formula  space group  system  functional  remark  S–As nearest-neighbour bond length for charge 0 [Å]  off-center displacement of S (charge state 0) [Å]  S–As nearest-neighbour bond length for charge -2 [Å]  off-center displacement of S (charge state -2) [Å]
As2Se3  C2/m, No. 12  S incorporated on the Se sublattice, on the 4i site with 3 As neighbours at a mean 2.64 Å  DD-RSH-CAM  this charge state isn't settled  2.22  0.17  2.31  0.32